Computed values

[r²SCAN] RbKZn2F6 (Fm-3m): excess enthalpy over a mechanical mixture of Pm-3m KZnF3 and Pm-3m RbZnF3 = 1.729 meV atom⁻¹
[evGW0@r2SCAN] SnSr6GeNF (F-43m, No. 216), cell parameters taken from Sr6SnPbNF: theoretical Eg (direct) = 0.490 eV
[DD-PBE0+SOC] bismuth tungsten oxide (Bi2WO6) (Aea2, No. 41): theoretical VBM–CBM gap = 3.48 eV
[optB88-vdW] MgZr2Rh (P4mm), +1% uniaxial strain along [110]: near-Fermi-level density of states (DOS, window half-width ≈ 0.2 eV) = 0.514 states/eV per atom, average Fermi velocity = 3.966 10⁵ m/s, strain energy = 0.704 meV atom⁻¹, longitudinal stress in uniaxial tension (+) or compression (−) = 1.169 GPa
[BLYP] RhKSe2 (R3m, No. 160): ΔHf = -0.74 eV/atom
[GGA-PBEsol] PbMgSeS (P1, No. 1) (remark: doubtful: it relaxed to a cell whose proportions differ from the given one's by over 8%): theoretical VBM–CBM gap = 1.50 eV
[PBEsol on HSE06 bands+SOC] Ga2InP3 (P3m1, No. 156), biaxial ε∥ = +1.6%, (0001) plane: direction-averaged μe at 300 K = 1850 cm² V⁻¹ s⁻¹, average electron mobility μe parallel to the strain plane at 300 K = 2083 cm² V⁻¹ s⁻¹, μe at 300 K (⊥ strained plane) = 1385 cm² V⁻¹ s⁻¹, p-type carrier mobility at 300 K (orientational average) = 160.8 cm² V⁻¹ s⁻¹, average μh in the strain plane at 300 K = 196.3 cm² V⁻¹ s⁻¹, hole mobility μ⊥ at 300 K (perpendicular to the strain plane) = 89.87 cm² V⁻¹ s⁻¹
[SevenNet-0 (machine-learned potential)] ordered MgMnSi0.5Ge0.5 (Imma, No. 74) (remark: not the ground state): ΔHf = -0.16 eV/atom
[r²SCAN] Pd2B (P63/mmc) (remark: doubtful; without LO-TO splitting): ω_max(Γ) = 536 cm^-1
[GGA-PBEsol] LuCsO2 (R-3m, No. 166): ΔHf = -2.71 eV/atom
[HSE06+BSE] insoluble anhydrite (anhydrous calcium sulfate), +0.8% axial strain in the [100] direction: exciton binding energy (lowest direct state) = 1.535 eV, lowest bright exciton energy = 7.266 eV, refractive index n at 589 nm with electron-hole interaction = 1.707 [measured: unstrained CaSO4 (anhydrite, Cmcm): refractive index 1.57]
[GGA-PBEsol] In5B2Sb7 (I-4m2, No. 119): theoretical VBM–CBM gap = 0.00 eV